How well do first-principles methods describe perovskite TlCoF3?

Néel temperature. Calculations give 109 K with r2SCAN+U fit to orders, Monte Carlo and 110 K with r2SCAN+U. Measurements give 94 K.